First-principles data

In4BiSb3 in No. 107 (at p = 2 GPa) was studied in r2SCAN, where its dilatation ΔV/V equals -6.327 %. Within r2SCAN, B2PAs in P-4m2 (at 16 GPa) is found to have a dilatation ΔV/V of -8.348 %. Within r2SCAN, BaHfAs2O8 in C2/m (at 8 GPa) is found to have a dilatation ΔV/V of -13.72 %. Al2Se2Te in No. 109 (at p = 2 GPa) was studied in r2SCAN, where its dilatation ΔV/V equals -6.399 %. ordered Cs0.5K0.5Br in No. 166 (at p = 2 GPa) was studied in HSE06, where its dilatation ΔV/V equals -11.40 %. AuSnSb in No. 156 (at p = 1.5 GPa) was studied in r2SCAN, where its dilatation ΔV/V equals -2.213 %. ordered Ga0.5Al0.5BN2 in No. 160 (at p = 6 GPa) was studied in r2SCAN, where its dilatation ΔV/V equals -2.224 %. TiSiC2 in No. 115 (at p = 15 GPa) was studied in r2SCAN, where its dilatation ΔV/V equals -6.655 %. Hg7Se6Te in R3m (at 0.5 GPa) was studied in r2SCAN, where its dilatation ΔV/V equals -1.006 %. AlB2N2P in No. 119 (at p = 10 GPa) was studied in r2SCAN, where its dilatation ΔV/V equals -4.083 %. Within rev-vdW-DF2, WSTe in No. 160 (at p = 1 GPa) is found to have a dilatation ΔV/V of -2.089 %. Li2HgBr4 in I-42m (at 1.5 GPa) was studied in r2SCAN, where its dilatation ΔV/V equals -8.568 %. Within r2SCAN, AlBN2 in No. 160 (at p = 5 GPa) is found to have a dilatation ΔV/V of -1.820 %. Within r2SCAN, CaNi3Al2 in No. 191 (at p = 8 GPa) is found to have a dilatation ΔV/V of -5.976 %. Within HSE06, AgInTe2 (silver indium telluride) in No. 122 (at p = 2 GPa) is found to have a dilatation ΔV/V of -4.381 %. Sr5SSe4 in I4/mmm (at 2 GPa) was studied in r2SCAN, where its dilatation ΔV/V equals -3.909 %. Within r2SCAN, AlB3As4 in No. 160 (at p = 4 GPa) is found to have a dilatation ΔV/V of -3.282 %. Within r2SCAN, Ba2SH2 in No. 164 (at p = 4.5 GPa) is found to have a dilatation ΔV/V of -9.843 %. YPd2Al in P63/mmc (at 9 GPa) was studied in r2SCAN, where its dilatation ΔV/V equals -6.637 %. NaBrF2 in P63/mmc (at 8 GPa) was studied in r2SCAN, where its dilatation ΔV/V equals -16.11 %. Within r2SCAN, ordered Si2.5Ge1.5C in No. 160 (at p = 4 GPa) is found to have a dilatation ΔV/V of -3.663 %. Within r2SCAN, CsPbO6I in No. 149 (at p = 10 GPa) is found to have a dilatation ΔV/V of -15.78 %. Within HSE06+D3, Xe (xenon) in No. 194 (at p = 4.5 GPa) is found to have a dilatation ΔV/V of -41.97 %. Ga4AlN4As in No. 119 (at p = 20 GPa) was studied in r2SCAN, where its dilatation ΔV/V equals -9.775 %. 8H-zinc sulfide (at p = 12 GPa) was studied in r2SCAN, where its dilatation ΔV/V equals -11.15 %. ordered In0.5Ga0.5P0.25As0.75 in No. 156 (at p = 4 GPa) was studied in HSE06, where its dilatation ΔV/V equals -5.278 %. Ga4BP4Sb in No. 160 (at p = 3 GPa) was studied in r2SCAN, where its dilatation ΔV/V equals -3.343 %. chalcopyrite zinc silicon arsenide in No. 122 (at p = 1.5 GPa) was studied in PBEsol, where its dilatation ΔV/V equals -1.879 %. Within r2SCAN, Ti2Co3NiAl6 in No. 107 (at p = 1.5 GPa) is found to have a dilatation ΔV/V of -0.927 %. Within r2SCAN, FeCuN in P4/nmm (at 12 GPa) is found to have a dilatation ΔV/V of -6.557 %. Within r2SCAN, AlBP2 in No. 160 (at p = 6 GPa) is found to have a dilatation ΔV/V of -4.878 %. AsF3 (arsenic trifluoride) in No. 33 (at p = 4.5 GPa) was studied in r2SCAN+D3(BJ) (remark: doubtful), where its dilatation ΔV/V equals -16.45 %.